First-principles data

Calculations on hexagonal Y₃Mg₃PdGe₂ (yttrium magnesium palladium germanide) in P6̄2m with r2SCAN meta-GGA yield an electron-phonon interaction constant λel-ph of 0.20, a percentage of the electron-phonon coupling constant λ from the three lowest branches of 16 %, a superconducting transition temperature of 0.00 K, an anisotropic superconducting transition temperature of 0.00 K, a phonon-enhanced Sommerfeld coefficient of 6.7 mJ/(K² mol of formula units) and a D(EF) including both spins of 0.26 per eV per atom. Calculations on rhombohedral MgIn₂TiO₆ (magnesium indium titanium oxide) in R3 (T = 300 K) with r2SCAN meta-GGA yield a κL along a of 8.5 W m⁻¹ K⁻¹, a phonon thermal conductivity along b of 8.5 W m⁻¹ K⁻¹ and a c-axis phonon thermal conductivity kph of 7.9 W m⁻¹ K⁻¹. Calculations on antiperovskite Ca₃OSn (T = 300 K) with r2SCAN meta-GGA yield a frequency at 50% cumulative lattice thermal conductivity of 84 cm^-1 and a frequency at 90% cumulative lattice thermal conductivity of 211 cm^-1. With r2SCAN + spin-orbit coupling, we obtain for hole-type charge carriers in monoclinic Mg₂CdO₃ (magnesium cadmium oxide) in Cc a thermopower at 300 K for a doping level of 1e+18 cm⁻³ of 736 uV/K, a thermopower at 300 K for a doping level of 1e+19 cm⁻³ of 538 uV/K, a thermopower at 300 K for a doping level of 1e+20 cm⁻³ of 341 uV/K and a thermopower at 300 K for a doping level of 1e+21 cm⁻³ of 154 uV/K. With HSE06 hybrid DFT, we obtain for the O 1s core level of delafossite CuScO2 in R-3m a VBM-referenced binding energy (BE) of 528.30 eV. With HSE06 + spin-orbit coupling, we obtain for electrons in the conduction band of spinel Sc₂Se₄Zn a max. power factor/τ (T = 300 K) of 1.9 ×10¹⁰ W/(m K² s), a max. power factor/τ (T = 600 K) of 5.3 ×10¹⁰ W/(m K² s) and a max. power factor/τ (T = 900 K) of 9.5 ×10¹⁰ W/(m K² s). Calculations on electrons in the conduction band of trigonal WMo₂S₆ (tungsten molybdenum sulfide) in P3m1 with HSE06 + spin-orbit coupling yield a thermopower at 900 K for a doping level of 1e+18 cm⁻³ of -718 uV/K, a thermopower at 900 K for a doping level of 1e+19 cm⁻³ of -521 uV/K, a thermopower at 900 K for a doping level of 1e+20 cm⁻³ of -325 uV/K and a thermopower at 900 K for a doping level of 1e+21 cm⁻³ of -148 uV/K. Calculations on HfGe in Fm-3m with PBEsol + spin-orbit coupling yield a ħω_p of 2.1 eV, a root mean square electron velocity on the Fermi surface of 0.42 ×10⁶ m/s, a D(EF) including both spins of 0.18 per eV per atom, an electron-phonon interaction constant λel-ph of 0.19, an electron–phonon transport coupling constant λtr of 0.18 and an energy below which phonons contribute 50% of the transport coupling constant λtr of 10 meV. Calculations on cubic Rh₂FeGa intermetallic in Fm3̄m with GGA-PBEsol yield an electron-phonon mass enhancement parameter λ of minority-spin carriers of 1.34 and a transport EPC parameter in the minority spin channel of 1.39. With r2SCAN + spin-orbit coupling, we obtain for hole-type charge carriers in trigonal BaTiV₂O₈ (barium titanium vanadium oxide) in P3̄m1 a max. power factor/τ (T = 300 K) of 8.1 ×10¹⁰ W/(m K² s), a max. power factor/τ (T = 600 K) of 18 ×10¹⁰ W/(m K² s) and a max. power factor/τ (T = 900 K) of 29 ×10¹⁰ W/(m K² s). With r2SCAN meta-GGA, we obtain for β′-MoO₃ (T = 600 K) a lattice thermal conductivity of 2.9 W m⁻¹ K⁻¹, a phonon thermal conductivity of the isotopically pure crystal of 2.9 W m⁻¹ K⁻¹, a lattice thermal conductivity at a crystallite size of 100 nm of 2.8 W m⁻¹ K⁻¹, a phononic thermal diffusivity of 1.0 mm²/s, a heat capacity at constant volume (Cv) of 2.79 MJ/(m³ K) and a heat-capacity-weighted relative anharmonic linewidth (% of phonon frequency) of 5.2. With r2SCAN+rVV10, we obtain for monoclinic MnPSe₃ in C2/m (T = 300 K) a median speed of the phonons responsible for heat conduction along the hardest heat-flow direction of 1.6 km/s and a median heat-carrier lifetime in the least thermally conductive direction of 53 ps.